Calculated properties

Task: estimate the GGA-PBEsol result for NbMoN₂ in P3̄m1 (-3% uniaxial strain along [0001], other dimensions held).
Answer: density of electronic states g(E) within roughly 0.2 eV on either side of the Fermi level 0.384 states/eV per atom

Task: estimate the LDA result for AlNO₄ in P3₂21.
Answer: calculated E_gap 5.23 eV